DFT results

1. bare Co(0001), bis(ethylcyclopentadienyl)ruthenium adsorbed on a full inhibitor layer of trimethoxy(propyl)silane (bound by Si(nPr)(OMe)3 → SiC6H15O3* + ½ H2; 1.4 per nm²), less one molecule per cell,, 1.47 nm² cell: rev-vdW-DF2//r2SCAN+rVV10 (remark: not checked against measurements) molecular E_ads, negative for exothermic adsorption -1.05 eV
2. chlorinated monoclinic HfO2(-111), with 2.3 terminal Cl and 6.9 bridging Cl per nm², reaction Cl* + Hf(MeCp)2Me(OMe) → Me* + Hf(MeCp)2Cl(OMe) (Hf(MeCp)2Me(OMe) = methoxo(methyl)bis(methylcyclopentadienyl)hafnium), 1.31 nm² cell: r2SCAN+rVV10 (remark: not checked against measurements; includes the strain of a crowded layer) ΔE, separated reactants → adsorbed products -0.55 eV, overall reaction energy, separated reactants to separated products 0.12 eV, product desorption energy 0.67 eV